Simulation summary

1. GeSi5C5Sn (space group #156), +0.8% isotropic strain within the (0001) plane: SCAN density of states within about 0.4 eV of the Fermi level 0.099 states/eV per atom
2. Cu2SiO4 (space group I-42d), +1.6% biaxial strain in the (001) plane: WC density of states within about 0.4 eV of the Fermi level 0.981 states/eV per atom, spin polarisation near the Fermi level -1.41 %, largest spin moment on one atom 0.019 μB
3. V-Mo-Ir compound VMoIr6 (space group #225): optB88-vdW density of states within about 0.4 eV of the Fermi level 0.781 states/eV per atom
4. Zn3Al (space group Pm-3m): HSEsol+SOC density of states within about 0.4 eV of the Fermi level 0.254 states/eV per atom